First-principles data

PdAlSi (F$\bar{4}$3m) by r2SCAN meta-GGA -> wavelength of the dip in R(λ) 540 nm, reflectivity at the dip 20 %
Mg8Ir2Sn (Immm) by r2SCAN meta-GGA -> wavelength of the dip in R(λ) 560 nm, reflectivity at the dip 54 %
Ta$_{2}$NbRu$_{3}$ (Pmma) by r2SCAN meta-GGA -> wavelength of the dip in R(λ) 570 nm, reflectivity at the dip 55 %
Fe$_{2}$CoCuN (P4/mmm) by r2SCAN meta-GGA -> wavelength of the dip in R(λ) 420 nm, reflectivity at the dip 42 %
PrZn$_{5}$ (P6/mmm) by r2SCAN meta-GGA -> wavelength of the dip in R(λ) 510 nm, reflectivity at the dip 54 %
Sc$_{8}$Te$_{4}$Se$_{3}$S (R$\bar{3}$m) by r2SCAN meta-GGA -> wavelength of the dip in R(λ) 450 nm, reflectivity at the dip 22 %
GdB6 (Pm-3m) by r2SCAN meta-GGA -> wavelength of the dip in R(λ) 590 nm, reflectivity at the dip 12 %
Ti5Mn4In (P4/mmm) by r2SCAN meta-GGA -> wavelength of the dip in R(λ) 470 nm, reflectivity at the dip 51 %
Mg2Pd2Al3 (C2/m) by r2SCAN meta-GGA -> wavelength of the dip in R(λ) 390 nm, reflectivity at the dip 54 %
B<sub>2</sub>Co<sub>2</sub>Tb (I4/mmm, No. 139) by r2SCAN meta-GGA -> wavelength of the dip in R(λ) 410 nm, reflectivity at the dip 35 %
Mg$_{3}$NiAu$_{4}$ (P4/mmm) by r2SCAN meta-GGA -> wavelength of the dip in R(λ) 580 nm, reflectivity at the dip 72 %
SrPtAl (Pnma) by r2SCAN meta-GGA -> wavelength of the dip in R(λ) 600 nm, reflectivity at the dip 49 %
La$_{3}$Zn$_{2}$Ga$_{4}$ (C2/m) by r2SCAN meta-GGA -> wavelength of the dip in R(λ) 700 nm, reflectivity at the dip 43 %
LaPt$_{2}$Si$_{3}$ (I4/mmm) by r2SCAN meta-GGA -> wavelength of the dip in R(λ) 510 nm, reflectivity at the dip 40 %
ZrRu$_{6}$P$_{4}$ (P$\bar{6}$m2) by r2SCAN meta-GGA -> wavelength of the dip in R(λ) 560 nm, reflectivity at the dip 52 %
ScIn$_{4}$ (I4/m) by r2SCAN meta-GGA -> wavelength of the dip in R(λ) 610 nm, reflectivity at the dip 67 %
YRhSn (P$\bar{6}$2m) by r2SCAN meta-GGA -> wavelength of the dip in R(λ) 720 nm, reflectivity at the dip 44 %
Sr$_{3}$Ca$_{2}$Al$_{5}$Sn (P$\bar{6}$m2) by r2SCAN meta-GGA -> wavelength of the dip in R(λ) 700 nm, reflectivity at the dip 51 %
Cr$_{3}$RuRh$_{2}$ (P4/mmm) by r2SCAN meta-GGA -> wavelength of the dip in R(λ) 470 nm, reflectivity at the dip 56 %
TaV4Mo5 (P4/mmm) by r2SCAN meta-GGA -> wavelength of the dip in R(λ) 430 nm, reflectivity at the dip 55 %
ZrPTe (Immm) by r2SCAN meta-GGA -> wavelength of the dip in R(λ) 540 nm, reflectivity at the dip 39 %
WMo$_{2}$PtN (P4/mmm) by r2SCAN meta-GGA -> wavelength of the dip in R(λ) 570 nm, reflectivity at the dip 53 %
ZrNi$_{2}$B$_{2}$ (I4/mmm) by r2SCAN meta-GGA -> wavelength of the dip in R(λ) 400 nm, reflectivity at the dip 40 %
ErNiGa$_{2}$ (Cmcm) by r2SCAN meta-GGA -> wavelength of the dip in R(λ) 390 nm, reflectivity at the dip 43 %